Calculated properties

Lu1 Sb2 Te2 Y3 (space group Cm) was studied in PET-OMAD-S (machine-learned potential), where its bulk modulus K equals 60 GPa.
Within DFT-PBEsol, Ti<sub>6</sub>Sc<sub>2</sub>O (space group #164) is found to have a bulk modulus K of 108 GPa.
Within DFT-PBEsol, CsVS<sub>2</sub> (space group #15) is found to have a bulk modulus K of 20 GPa.
Within DFT-PBEsol, MgPb2SnTe4 (space group P2/m) is found to have a bulk modulus K of 46 GPa.
Within PET-OMat-S (machine-learned potential), Rb<sub>2</sub>CaMgBi<sub>2</sub> (space group #115) is found to have a bulk modulus K of 17 GPa.
Sc<sub>4</sub>GaAlN<sub>6</sub> (space group #38) was studied in DFT-PBEsol, where its bulk modulus K equals 211 GPa.
Within DFT-PBEsol, Y4ZrTa3As4 (space group C2/m) is found to have a bulk modulus K of 117 GPa.
YGaO<sub>2</sub>S (space group #99) was studied in DFT-PBEsol, where its bulk modulus K equals 115 GPa.
Within PET-OMAD-S (machine-learned potential), TiW<sub>3</sub>B<sub>4</sub> (space group #25) is found to have a bulk modulus K of 287 GPa.
Within DFT-PBEsol, the cesium sodium rhodium chloride CsNa2RhCl6 (space group R-3) is found to have a bulk modulus K of 14 GPa.
Within PET-MAD-S 1.6 (machine-learned potential), Mo<sub>4</sub>C<sub>3</sub> (space group #65) is found to have a bulk modulus K of 304 GPa.
zinc orthosilicate (Zn<sub>2</sub>SiO<sub>4</sub>) (space group #121) was studied in DFT-PBEsol, where its bulk modulus K equals 108 GPa.
Within PET-OMat-S (machine-learned potential), MgAu<sub>5</sub>Al (space group #123) is found to have a bulk modulus K of 108 GPa.
Within DFT-PBEsol, Cu<sub>3</sub>TaSeS<sub>2</sub>Te (space group #8) is found to have a bulk modulus K of 43 GPa.
Within MACE-MPA-0 (machine-learned potential), Cs<sub>2</sub>B<sub>2</sub>ZrO<sub>6</sub> (space group #166) is found to have a bulk modulus K of 35 GPa.
BaCaAg<sub>2</sub>Zn<sub>2</sub> (space group #164) was studied in DFT-PBEsol, where its bulk modulus K equals 42 GPa.
LiYRhBi (space group #216) was studied in DFT-PBEsol, where its bulk modulus K equals 95 GPa.
TaTiSi<sub>2</sub> (space group #38) was studied in hybrid DFT (HSE06), where its bulk modulus K equals 190 GPa.
Within optB88-vdW, ScSI (space group R-3m) is found to have a bulk modulus K of 32 GPa.
Within DFT-PBEsol, CdGa<sub>2</sub>SiAs<sub>4</sub> (space group #121) is found to have a bulk modulus K of 68 GPa.
Within DFT-PBEsol, ordered Ba<sub>0.25</sub>Sr<sub>1.75</sub>Au (space group #156) is found to have a bulk modulus K of 16 GPa.
Within Hartree-Fock, CuAlSeS (space group #9) is found to have a bulk modulus K of 51 GPa.
In<sub>4</sub>P<sub>2</sub>AsSb (space group #115) was studied in DFT-PBEsol, where its bulk modulus K equals 56 GPa.
Within DFT-PBEsol, LiZn<sub>2</sub>AlO<sub>4</sub> (space group #121) is found to have a bulk modulus K of 122 GPa.
Within SevenNet-l3i5 (machine-learned potential), ordered In<sub>0.5</sub>Ga<sub>0.5</sub>Ni (space group #123) is found to have a bulk modulus K of 127 GPa.
Ti2Ge3C5 (space group P3m1) was studied in PET-MAD-S 1.6 (machine-learned potential), where its bulk modulus K equals 162 GPa.
Within DFT-PBEsol, Cd<sub>7</sub>Se<sub>5</sub>Te<sub>2</sub> (space group #160) is found to have a bulk modulus K of 48 GPa.
Within MACE-MPA-0 (machine-learned potential), Ru3P2 (space group P-3m1) is found to have a bulk modulus K of 251 GPa.
Sn<sub>3</sub>S<sub>3</sub>Se<sub>2</sub>Te (space group #156) was studied in rVV10, where its bulk modulus K equals 34 GPa.
Al4GaN3O3 (space group Pmm2) was studied in DFT-PBEsol, where its bulk modulus K equals 123 GPa.
Within hybrid DFT (HSE06), SrLaAgGe (space group #216) is found to have a bulk modulus K of 48 GPa.
Within AM05, lead niobate (PbNb<sub>2</sub>O<sub>6</sub>) (space group #12) is found to have a bulk modulus K of 93 GPa.